Simulation summary

We ran DFT-r2SCAN on YNiAl4 (space group Cmcm, no. 63) (geometry optimized at the r²SCAN level, axis convention a < c < b) and found that its Sharvin conductance per unit area through the (111) plane is 0.523 ×10¹⁵ S/m².